Cs7Cu7O16 (space group No. 12) by r2SCAN+U → B0 17 GPa
SnSi4N6 (space group No. 11) by r2SCAN → B0 97 GPa
GeS2 (space group No. 36) by r2SCAN+rVV10 → B0 28 GPa [observed: GeS2 (amorphous): bulk modulus 13.5 GPa]
Na3CaFe2P3O12 (space group No. 63) by r2SCAN+U → B0 96 GPa
MoO3 (space group No. 40) by r2SCAN+rVV10 → B0 63 GPa
ZnGaON (space group R3m) by r2SCAN → B0 174 GPa
PtV2Se6 (space group C2/m) by r2SCAN+rVV10 → B0 44 GPa
AlNb9Ti3Sb3 (space group No. 146) by r2SCAN+rVV10 → B0 162 GPa
Zn4Ca3ON4 (space group No. 166) by r2SCAN → B0 131 GPa
Os2MgO6 (space group No. 136) by r2SCAN → B0 218 GPa
W4SrC4 (space group No. 87) by r2SCAN → B0 213 GPa
In2AgLiTe4 (space group No. 121) by r2SCAN → B0 33 GPa
VFe3 (space group Fm-3m) by r2SCAN → B0 154 GPa
AlRuRe (space group No. 99) by PBEsol → B0 253 GPa
M′-TaSmO4 by r2SCAN → B0 163 GPa
LaO3 (space group No. 59) by r2SCAN+rVV10 → B0 106 GPa